DFT results

## substitutional Ti at a site 3.0 Å below the Mo(100) surface
r2SCAN+rVV10 on rescaled rev-vdW-DF2 geometries results
remark: the same calculation in rev-vdW-DF2 missed its lab check on pure metals
substitutional formation energy E_form (Ti supplied by solid titanium, Mo removed to solid molybdenum): -0.90 eV
segregation energy relative to the equivalent site 4.6 Å below the surface (negative if this site is favored): -0.35 eV

## non-crystalline ZrO2, reaction Zr-O + H2O → Zr-OH + H-O of one molecule with one Zr-O bond, at one 2.05 Å bond picked as typical, with the attacked Zr bonded to 6 O, and the leaving O to 3 Zr at angles of 99° and 125° to the bond
PBE0-D3(BJ) on r2SCAN+rVV10 geometries results
remark: the same calculation in r2SCAN+rVV10 missed its lab check on reaction energies; a learned potential made the glass; other bonds change too; the search is unsure in glasses with a metal; the attacked bond doesn't fully break
reaction energy ΔE referenced to the isolated molecule and the bare glass, negative if favorable: 0.16 eV

## amorphous InGaZnO4 generated with a cooling rate of 270 K/ps, O atom (bonded to 1 In and 2 Ga; 2.51 Å from the defect) at an O vacancy holding one H (charge -1; as H on metal; the missing O was bonded to 2 In, 1 Ga and 1 Zn; nearest metals Zn at 1.8 Å, In at 1.8 Å, Ga at 1.9 Å, In at 2.7 Å and Ga at 3.3 Å)
HSE06 on r2SCAN geometries results
remark: such values missed their lab check; a learned potential made the glass; it may ionize in a larger cell; metals trap two of the electrons, and in HSE06 such forms are almost never as stable as charge +1; includes a lasting rearrangement of the glass; the sign means little, as η is near 1
¹⁷O quadrupole coupling constant (C_Q): 4.94 MHz

## (Ca, Ta)-codoped w-AlN with Ca on 8.33% and Ta on 4.17% of cation sites, stress-free, one quasi-random Al42Ca4Ta2N48 cell
LDA results
static dielectric constant in the c-plane, strain-clamped: 8.88
ε∥(0) for E ∥ c at fixed strain: 10.73

## gaseous Si(vinyl)F2⁻, singlet, anion of: difluoro(vinyl)silicon
ωB97X-D3(BJ) results
stockholder (Hirshfeld) charge on Si: -0.06 e
total Hirshfeld charge on the vinyl (C2H3) moiety: -0.33 e
partial charge per F atom (Hirshfeld): -0.30 e

## elementary step *HI → *H + *I on Ru(0001)
harmonic transition-state theory on RPBE//rev-vdW-DF2 results
remark: the path may rise further; only an estimate, as no saddle converged
200 °C forward rate constant, log10(k/s⁻¹): 12.3
300 °C forward rate constant, log10(k/s⁻¹): 12.3
400 °C forward rate constant, log10(k/s⁻¹): 12.3
log10 of the backward rate constant in site⁻¹ s⁻¹ at 300 °C and unit coverages: -6.1
log10 of the reaction probability per gas-surface collision at 300 °C: -1.1

## Si(100)-(2×1) slab with one OH at the same end of every dimer in a row and one H at the opposite end, Ga atom (bonded to 3 C, and to O of the surface) of intact adsorbed GaMe3, coverage 0.85 per nm²
r2SCAN ΔSCF on r2SCAN+rVV10 geometries results
remark: its lab check passed, but had no case like this; its calibration, in a metal, may not carry over
EB(Ga 2p3/2) (adsorbate-free surface E_vac = 0, calibrated to one experimental line): 1120.89 eV

## gaseous RuF2Cl⁻, quintet, anion of: chlorodifluororuthenium
ωB97X-D3(BJ) results
ZPE: 0.094 eV

## α-quartz GeO2 (space group P3121), vacancy of Ge, charge -1, spin 1/2, about C1 symmetry, nucleus: Ge with 4 O at 1.73 to 1.74 Å, 4.42 Å from the atom with the most spin
PBEsol on HSE06 geometries results
remark: this charge is never the stable one; another electronic state than HSE06's; the sign means little, as η is near 1
nuclear quadrupole coupling constant CQ of ⁷³Ge: 6.99 MHz

## single Cl_Co defect in the first atomic layer of CoSi2(110) (Co/Si termination), Cl relaxes off the site
rev-vdW-DF2 results
vertical position of Cl above the clean surface's outermost atoms: 1.68 Å
deviation of the chlorine atom from the regular lattice position: 2.37 Å
nearest Cl–Si separation: 2.13 Å
net Bader charge of Cl: -0.72 e
Δr_max (host atoms): 0.43 Å

## isolated neutral Ba–Pb atom pair, lowest electronic state found, relative to the separate atoms
scalar-relativistic Hartree-Fock results
remark: not checked against measurements
pair interaction energy at an interatomic distance of 0.9 Å: 625.7 eV
pair interaction energy at an interatomic distance of 1 Å: 401.7 eV
pair interaction energy at an interatomic distance of 1.1 Å: 262.7 eV

## Al self-adatom on Al(100)
transition-state theory on RPBE with r2SCAN+rVV10's prefactor results
remark: the same calculation in r2SCAN+rVV10 missed its lab check on barriers; the prefactor is assumed, and may be tenfold off
single-path rate of place exchange between adatom and surface atom at 25 °C: 1.1e+11 s⁻¹
single-path rate of place exchange between adatom and surface atom at 100 °C: 2.6e+11 s⁻¹

## Cu (space group #225), Ni-O pair (Ni on Cu's site and interstitial O), 108-site supercell, 3.15 Å apart, sharing 3 host neighbours, O beside 6 Cu
r²SCAN results
nearest O–Cu separation: 1.96 Å

## the gas-phase dissociative ionization e⁻ + MoO2Cl2(OMe2) → MoO2Cl2⁺ + Me2O + 2 e⁻
ωB97M-V//ωB97X-D3(BJ) results
remark: not checked against measurements
thermochemical threshold Eth(0 K): 12.15 eV

## [Si(C2H4NO2)2(OH)3]⁻(aq), trigonal bipyramidal, singlet, ligand bound by 2 amine N; ligand, in any protonation state: glycinate
B3LYP-D4/C-PCM with no outer waters results
shortest bond length from Si to the ligand's amine N: 1.977 Å
longest bond length from Si to the ligand's amine N: 1.998 Å
length of the shortest Si–OH bond: 1.643 Å
longest Si–OH bond length: 1.663 Å

## initially clean AlN(10-10) with 2.2 adsorbed HF molecules per nm², 0.93 nm² cell
r2SCAN+rVV10 results
ΔV_vac relative to the unmodified surface, referenced to the bulk-like potential in the slab interior: 0.81 eV

## aqueous cleavage of the Si-Si bond of SiH(OH)-SiH2 in the ring SiH(OH)(SiH2)4 (a cluster model of amorphous silicon) by HF, 3 further explicit waters, etchant at 1 mol/L, associative path
r2SCAN-D4/SMD//B3LYP-D4 results
remark: this method missed its lab check
ΔG‡ at 25 °C (maximum rise in G from the reactants or any prior minimum): 69.9 kJ mol⁻¹
log10(k_Eyring/s⁻¹) per bond at 25 °C with 1 mol/L etchant: 0.6

## non-crystalline Al2SiO5, reaction Si-O + H2O → Si-OH + H-O of one molecule with one Si-O bond, at one 1.6 Å bond picked as typical, with the attacked Si bonded to 4 O, and the leaving O to 2 Si at an angle of 137° to the bond, before the molecule comes
r2SCAN+rVV10 results
remark: a learned potential made the glass
Bader atomic charge Q of the attacked silicon centre: 3.25 e
atoms-in-molecules (AIM) net charge of the leaving oxygen: -1.64 e

## BPSG with an atomic ratio B:P:Si = 3:2:14 (modeled as Si28B6P4O75), reaction Si-O + HF → Si-F + H-O of one molecule with one Si-O bond, at one 1.61 Å bond picked as typical, with the attacked Si bonded to 4 O, and the leaving O to 2 Si at an angle of 150° to the bond, before the molecule comes
r2SCAN+rVV10 results
remark: the glass is a bond-switching model
Bader atomic charge Q of the attacked silicon centre: 3.27 e
atoms-in-molecules (AIM) net charge of the leaving oxygen: -1.63 e

## gaseous ZnEtBr, name: bromo(ethyl)zinc
r2SCAN-D4//ωB97X-D3(BJ) results
remark: this method's mean absolute error is over its lab check's limit
vertical ionization energy: 9.66 eV

## 4H-SiC (space group #186), Mg_i, 4H polytype, charge +2, no free-carrier scattering, 1e20 defects/cm³
HSE06 (partly with r2SCAN force constants) + T-matrix and Boltzmann transport results
remark: the same calculation in r2SCAN missed its lab check on dopants that give free carriers; the defect's scattering is probably a little low; from a small supercell, whose images affect the defect strongly
average phonon-defect scattering rate at 2 THz due to force-constant changes only: 0.052 ns⁻¹
average phonon-defect scattering rate at 3 THz due to force-constant changes only: 0.28 ns⁻¹
average phonon-defect scattering rate at 4 THz due to force-constant changes only: 0.95 ns⁻¹
average phonon-defect scattering rate at 6 THz due to force-constant changes only: 6.4 ns⁻¹
average phonon-defect scattering rate at 8 THz due to force-constant changes only: 53 ns⁻¹
average phonon-defect scattering rate at 12 THz due to force-constant changes only: 160 ns⁻¹

## substitutional N on the O site in amorphous Ga-Zn-O (Ga:Zn = 2:1), at an O site originally bonded to Ga at 1.87 Å, Ga at 1.90 Å, Ga at 1.94 Å
DD-PBE0 results
remark: a learned potential made the glass; not checked against measurements, and a related check on crystals missed; one site in one model
(+/−) thermodynamic transition level below the conduction band edge: 2.36 eV
(+/−) thermodynamic transition level above the valence band edge: 2.27 eV

## Os2B3 (space group #194), r2SCAN structure
PBEsol + Boltzmann transport with a constant mean free path results
remark: not checked against measurements
orbital contribution to the transverse MR ratio (3-axis avg., B·λ = 100 T·nm): 0.72 %
orbital contribution to the transverse MR ratio (3-axis avg., B·λ = 1000 T·nm): 23 %
relative resistivity change from orbital motion in a longitudinal magnetic field, averaged over three axes at Bℓ = 100 T nm: 0.27 %
relative resistivity change from orbital motion in a longitudinal magnetic field, averaged over three axes at Bℓ = 1000 T nm: 4.6 %

## isolated neutral V–Co atom pair, lowest electronic state found, head-on collision, by centre-of-mass energy
scalar-relativistic Hartree-Fock results
remark: not checked against measurements
minimum internuclear distance at a collision energy of 10 eV: 1.521 Å
minimum internuclear distance at a collision energy of 30 eV: 1.166 Å
minimum internuclear distance at a collision energy of 100 eV: 0.905 Å
minimum internuclear distance at a collision energy of 300 eV: 0.696 Å
minimum internuclear distance at a collision energy of 1000 eV: 0.511 Å
minimum internuclear distance at a collision energy of 3000 eV: 0.3498 Å

## near-interfacial V_O in an amorphous Al2O3/InGaZnO4 bilayer, both layers amorphous, 2.0 Å into the amorphous Al2O3 from interface 2, at a site bonded to 2 Al, Fermi level at the VBM of amorphous InGaZnO4, against O2 molecules
HSE results
remark: one site in one model; not checked against measurements
defect formation energy in charge state +1: 2.96 eV
defect formation energy in charge state 0: 5.84 eV

## gaseous SnF4(PH3), name: tetrafluoro(phosphine)tin
ωB97X-D3(BJ) results
ZPE: 0.970 eV

## isolated slab of 10 cation layers cleaved from bulk rutile TiO2 (P42/mnm) along the (001) plane, bare
one-shot HSE06 on r2SCAN+rVV10 orbitals and geometries results
remark: not checked against measurements; one-shot gaps come out too wide in this compound; the k-mesh can miss a band edge
electron affinity χ (two-surface average): 2.83 eV
calculated electronic band gap (counting any surface states): 4.15 eV

## elementary step SiHF2* + * → SiF2* + H* on Ir(211)
optB88-vdW//rev-vdW-DF2 results
remark: not checked against measurements
reaction energy relative to isolated adsorbed species, without coadsorbate interactions: -1.23 eV

## gaseous Ti(g) atom, lowest spin-unrestricted state found
scalar-relativistic MP2 results
net number of unpaired spins: 2

## interstitial H2 molecule in 1:1:4 amorphous In-Ga-Zn oxide (ratio In:Ga:Zn), mean over sites beside voids
r²SCAN results
remark: a learned potential made the glass; not checked against measurements
lowest elementary-step barrier from H2 to a metal-bound hydrogen atom and a hydroxyl group in the 0 charge state: 0.38 eV
lowest single-jump migration energy Em of H2 (charge 0): 0.88 eV

## monoclinic (P21/c) Hf0.5Zr0.5O2 with Sc on 12.5% of the cation sites and Nb on 12.5% of the cation sites, stress-free, one quasi-random Hf12Zr12Sc4Nb4O64 cell
HSE results
remark: not checked against measurements
calculated electronic band gap (counting any defect levels): 4.45 eV

## dissociation of adsorbed CCN into adsorbed C2 and N on the Al/Ni-terminated NiAl(110) surface
harmonic transition-state theory on optB88-vdW//rev-vdW-DF2 results
remark: the same calculation in rev-vdW-DF2 missed its lab check on barriers
200 °C forward rate constant, log10(k/s⁻¹): -8.2
300 °C forward rate constant, log10(k/s⁻¹): -4.7
400 °C forward rate constant, log10(k/s⁻¹): -2.2
log10 of the backward rate constant in site⁻¹ s⁻¹ at 300 °C and unit coverages: -6.6